DFT results

ordered Ga<sub>0.5</sub>Al<sub>0.5</sub>As(010) (space group Pmc2<sub>1</sub>) (t<sub>film</sub> = 6.9 Å) was studied in DFT (PBEsol), where its electron affinity equals 3.87 eV.
Within HSE06 hybrid DFT, a sheet of hafnium tin zirconium oxide (HfSnZr<sub>2</sub>O<sub>8</sub>) is found to have an electron affinity of 4.69 eV.